Computed values

With PBEsol on HSE06 geometries, we obtain for a pair made of hafnium-site gallium and hafnium-site lanthanum in HfZrO₄ (Pc) (polar orthorhombic phase, Hf and Zr in alternate (001) planes, charge -1, spin 1/2, about C1 symmetry, nucleus: O with 1 O at 2.09 Å, 1 Hf at 2.13 Å and 2 Zr at 2.15 to 2.24 Å, with the most spin) (remark: this charge is never the stable one) an isotropic hyperfine parameter a for ¹⁷O of -56.7 MHz, an A_dip(¹⁷O) (A∥ = A_iso + 2A_dip) of -70.9 MHz, a nuclear quadrupole coupling constant of ¹⁷O of -6.93 MHz and an atomic spin population (Voronoi partitioning) of 0.454 electrons.

Calculations on the gas-phase dissociative ionization e⁻ + AsMe2(OtBu) → AsMe(OtBu) + CH3⁺ + 2 e⁻ with r²SCAN-D4//ωB97X-D3(BJ) (remark: not checked against measurements) yield a thermodynamic energy threshold E_thr at 0 K of 12.60 eV.

With PBEsol ΔSCF on HSE06 geometries, we obtain for a Ge atom (bonded to 3 Ge at 2.53 to 2.64 Å; 0.0 Å from the defect's centre; 0.5 Å into the Ge from the interface) at a Ge dangling bond (backed by three Ge) (charge -1; 0.5 Å into the Ge from the interface) in a stack of nitrided GeO₂ layer on (001)-oriented Ge (remark: atoms' shifts narrowly missed their lab check; one small model of the interface) a Ge 2p CLS vs. the same atom with the defect absent of -0.77 eV, an initial-state Ge 2p binding energy shift relative to the same atom in the defect-free structure of -0.69 eV and a core-hole screening contribution to the Ge 2p shift with respect to the same atom in the absence of the defect of -0.08 eV.

Calculations on the reaction N-InMe2* + N2H4 → N-InMe(NHNH2)* + CH4 (co-reactant's ligand exchange; following N-H* + InMe3 → N-InMe2* + CH4; the grafted In is bonded to one N and two NH2 of the surface) on β-Si3N4(0001) with 6.0 NH2 and 6.0 NH per nm² (1.50 nm² cell) with r²SCAN+rVV10 (remark: this method missed its lab check on barriers) yield a barrier height measured from the separated reactants of 0.70 eV and an Ea,rev (from adsorbed products) of 1.44 eV.

With B3LYP-D4/C-PCM, we obtain for the second intermediate in the aqueous cleavage of the Zn-O bond of Zn(OH)(H2O)2-OZn(OH)(H2O)2 (a cluster model of an oxide of In, Ga, Zn or Sn, such as IGZO or ITO) by H2PO4⁻ (3 further explicit waters, etchant at 1 mol/L, a path on which the metal first binds the new group; at this point: with the bond whole and a new group other than water on the metal) a distance between the central Zn and the leaving O of 2.356 Å.

With LC-ωPBE-D3(BJ)/SMD//B3LYP-D4, we obtain for HF + SiF₃(OGa(OH)₂(H₂O)) → SiF₄ + Ga(OH)₃(H₂O) (in water) (solutes in molecular (undissociated) form, 1 M in pure water, implicit solvation only) (remark: checked against only a few measurements; the continuum hydrates HF too weakly) a Gibbs free energy of reaction at 25 °C of 13.4 kJ/mol.

With r²SCAN+rVV10, we obtain for wurtzite ZnS with 25% Mg on the cation sublattice (stress-free, Zn₃₆Mg₁₂S₄₈ SQS supercell, one configuration) (remark: not checked against measurements) a κ⊥ (static, perpendicular to c, fixed strain) of 7.68, a c-axis static dielectric constant, strain-clamped of 8.15, a high-frequency relative permittivity ε∞ perpendicular to c of 4.94 and an electronic contribution-only relative permittivity ε∞,33, 3 ∥ c of 5.04.

With DD-r²SCAN, we obtain for Sn on Ga's site next to interstitial H in wurtzite GaN (P63mc) (in its lowest form at each charge) (remark: not checked against measurements) a relaxation volume of the defect with charge 0 of 9.4 Å3, a slope of the defect formation energy versus biaxial strain in the (001) plane (tensile positive) for charge state 0 of -156 meV/%, a strain derivative of the defect formation energy for uniaxial stress along [100] (tensile strain positive), charge state 0, minimum over defect orientations of -61 meV/% and a highest slope of formation energy vs. tensile strain among defect orientations, uniaxial stress along [100], charge 0 of -48 meV/%.